At the optB88-vdW//r2SCAN+rVV10 level, the reaction MoO2Cl2 → MoO2Cl* + Cl* on clean Cu(110) (1.08 nm² of surface per supercell) (remark: not checked against measurements; a structure isn't fully relaxed) shows a reaction energy from the separated reactants to the adsorbed products, with the surface annealed of -2.19 eV.